Compound; Symmetry; Theory; Formation energy [eV/atom]
Li2SrGeSe4; I-42m; r2SCAN; -1.3
CsCo2Se2; I4/mmm; r2SCAN; -0.6
Lu2CoGaO6; P31m; r²SCAN+U; -2.8
BaBe2Si2O7; C2; r2SCAN; -3.2